Calculated properties

Sc2RuAl (Fm-3m) | DFT (r2SCAN) | E_f -0.57 eV per atom
tetragonal YCuMg5 (#123) | PET-OMat-S (machine-learned potential) | modulus of rigidity (Hill average) 21.50 GPa | Hill-averaged Young's modulus 54.98 GPa | elastic tensor component C11 59.63 GPa | elastic tensor component C12 36.56 GPa | elastic tensor component C13 28.16 GPa | elastic tensor component C33 67.49 GPa
orthorhombic W4Mo (#69), +2.4% [010] uniaxial strain | DFT (r2SCAN) | lowest zone-center optical phonon frequency (negative if imaginary) 83.27 cm-1
orthorhombic CaNiAu (#74) | PET-OMat-S (machine-learned potential) | modulus of rigidity (Hill average) 36.20 GPa | Hill-averaged Young's modulus 95.46 GPa | ν (Hill average) 0.319 | speed of sound (longitudinal, polycrystalline) 3.906 km/s | aggregate shear-wave velocity VS 2.016 km/s | Debye temperature (elastic) 254.6 K